PBEsol on HSE06 geometries run on monoclinic zirconia in P21/c, no. 14, V_O–V_O, charge -1, spin 1/2, on the O site with 4 Zr at a mean 2.21 Å and the O site with 4 Zr at a mean 2.21 Å, about Ci symmetry, nucleus: Zr with 6 O at 2.05 to 2.29 Å, 3.36 Å from the atom with the most spin, mean of 2 alike (remark: hardly checked against measurements for such a metal; the orbital term is left out, and may be large; the isotropic part lacks core polarization) finished: anisotropic component (A∥ − A_iso)/2 of the ⁹¹Zr hyperfine tensor = -3.60 MHz